Computed values

Calculations on MnP-type NiGe with r²SCAN+rVV10 yield a heat of formation of -0.28 eV/atom.

With r2SCAN meta-GGA, we obtain for RhCoFeGe (space group F-43m) a magnetization M of 1.42 μB per atom.

With DFT (PBE), we obtain for W2ErB2 (space group C2/c) (remark: 4f moments left out) a magnetization M of 0.00 μB per atom.

With DFT-LDA, we obtain for LaRh4Sn12 (space group Im-3) a mean atomic volume of 23.2 Å^3/atom.

With HSE06 hybrid DFT, we obtain for MoHgNa2F4 (space group I4/mmm) a mean atomic volume of 20.1 Å^3/atom.

Calculations on orthorhombic TaCeO4 with DFT (PBE) yield a calculated Eg of 0.00 eV.

With r²SCAN+D3, we obtain for MgHAsO4 (space group P21/c) a magnetization M of 0.00 μB per atom.

Calculations on AuYO2 (space group P63/mmc) with r²SCANh yield a calculated lowest direct bandgap of 3.66 eV, a density of 8.04 g/cm3 and a ΔE vs. competing phases of 48 meV per atom.